First-principles data

crystal & system & theory & remark & segregation energy from a substitutional site in bulk Mo (negative if bound) [eV] \\
\hline
In at the Mo Σ3 (111) symmetric tilt GB with [1-10] tilt axis (bcc) & solute on the Mo site 1.9 Å away from the interface plane, boundary area of 0.69 nm² per solute atom & r²SCAN & this method missed its lab check & -0.58 \\